Calculated properties

* atomic H adsorbed on α-cristobalite SiO2(101) with 2.4 OSiMe3 and 2.4 OH per nm², coverage 0.61 per nm², reacted: CH4 (with CH3 from the surface, unbound): ωB97M-V//r2SCAN+rVV10 (remark: not checked against measurements; one of several forms of this termination; other products may be lower) reactive adsorption energy from the gas (negative if exothermic) -0.88 eV
* C2H2 on Si(100)-(2×1) where every dimer carries one OH on one atom and one H on the other, the OH always on the same side of the row, coverage 0.85 per nm², reacted: 2 of its C on 1 Si, inserted into a surface bond, and in the surface 1 Si-Si bond opened: ωB97M-V//r2SCAN+rVV10 (remark: not checked against measurements; other products may be lower) reactive adsorption energy from the gas (negative if exothermic) -2.14 eV
* F2 on chlorine-terminated monoclinic HfO2(-111) with terminal and bridging Cl densities of 2.3 and 6.9 per nm², coverage 0.76 per nm², reacted: split into 2 × F (on Hf), 1 F-F bond opened: RPBE-D3//r2SCAN+rVV10 (remark: not checked against measurements; other products may be lower) reactive adsorption energy from the gas (negative if exothermic) -4.59 eV
* Ti(NMe2)4 adsorbed on hydroxylated anatase TiO2(001), with 4.7 terminal OH per nm², coverage 0.78 per nm², reacted: TiC8H25N4 (with H from the surface, on O): r2SCAN+rVV10 (remark: not checked against measurements; the real surface's reconstruction is left out; other products may be lower) reactive adsorption energy from the gas (negative if exothermic) -2.12 eV